* Li6CaCl8 in No. 225: r2SCAN shifted to the HSE06 gap long-wavelength refractive index 1.71, optical dielectric constant 2.91, real part of the complex refractive index at 589 nm 1.73, Abbe number (νd) 49, direct-transition absorption onset at α = 1 × 10⁴ cm⁻¹ 7.40 eV, computed absorption threshold measured from the band-gap energy 0.01 eV